## an isolated pair of neutral P and Sc atoms, lowest electronic state found, relative to the separate atoms
scalar-relativistic Hartree-Fock results
remark: not checked against measurements
E_int at R = 0.45 Å: 968.6 eV
E_int at R = 0.5 Å: 725.5 eV
E_int at R = 0.6 Å: 440.4 eV
E_int at R = 0.7 Å: 289.5 eV
E_int at R = 0.8 Å: 191.6 eV
E_int at R = 0.9 Å: 126.0 eV

## Y dopant on the Hf site at the 180° (100) domain wall in orthorhombic Pca2_1 HfO₂, defect of charge -1 at (0, 0, 0) in paraelectric parent coordinates, one per 51 Å² of wall, tetragonal pattern unreversed, polar layers unshifted
HSE06 on r2SCAN+rVV10 geometries results
remark: not checked against measurements; uncorrected for its images' field, which can attract the wall
unsigned energy difference of the defect between the two domains: 0.003 eV

## GaN (wurtzite), Mg content 8.33% and Ti content 8.33% of cation sites, (0001) epitaxial film, 0% biaxial strain, alloy modeled by one Ga₄₀Mg₄Ti₄N₄₈ SQS
r2SCAN+rVV10 results
remark: this method missed its lab check
high-frequency relative permittivity ε∞ perpendicular to c: 5.61
ε∞ parallel to c: 5.85

## decomposition of surface-bound CH₃C to CH₂C* and H* on Ru/Si-terminated CsCl-type RuSi (110)
harmonic transition-state theory on optB88-vdW//rev-vdW-DF2 results
remark: the same calculation in rev-vdW-DF2 missed its lab check on barriers
decadic logarithm of the forward rate coefficient in s⁻¹ at 200 °C: 7.8
decadic logarithm of the forward rate coefficient in s⁻¹ at 300 °C: 8.6
decadic logarithm of the forward rate coefficient in s⁻¹ at 400 °C: 9.2
log10 of the reverse reaction rate per site in s⁻¹ at unit coverages and 300 °C: 8.7

## dehydrated amorphous SiO₂ with strained, exposed Si sites and 1.4 free OH/nm², F atom (in ClF; bonded to Cl) of reacted ClF3 (split into ClFO (with O from the slab, with no bond to the surface) and 2 × F (on Si)), adsorbate coverage of 0.69 per nm²
r2SCAN on r2SCAN+rVV10 geometries results
remark: one small patch, and a learned potential made the glass; the surface is metastable, as it has a lower form; other products may be lower
ground-state Bader charge of F: -0.42 e

## substrate-free ZrO₂ film with a thickness of 6 cation layers, cut parallel to the (110) plane of the polar Pca21 crystal, bulk polarization along c, pristine surfaces
r2SCAN+rVV10 results
remark: not checked against measurements
polar displacement at the film center normalized to the bulk value (along the bulk polar direction): 94 %
magnitude of the in-plane cation off-centering relative to the anions at the slab center: 0.272 angstrom
magnitude of the out-of-plane cation off-centering relative to the anions at the slab center: 0.000 angstrom

## gaseous ZrCl3(dmp), name: trichloro(3-dimethylaminopropyl)zirconium
ωB97X-D3(BJ) results
minimum center–ligand bond length r(Zr–Cl): 2.357 angstrom
longest centre–ligand distance r_max(Zr–Cl): 2.376 angstrom
r(Zr-C) (center to ligand): 2.221 angstrom
r(Zr-N): 2.412 angstrom
smallest C–Zr–Cl bond angle: 91 deg
θ_max(C–Zr–Cl): 128 deg

## gas-phase dissociative attachment (e + CF₃CH₂CH₃ → CH₃⁻ + CF₃CH₂), parent molecule: 1,1,1-trifluoropropane
B2GP-PLYP-D3(BJ)//ωB97X-D3(BJ) results
remark: not checked against measurements
minimum energy thermochemically required for the reaction at 0 K: 3.92 eV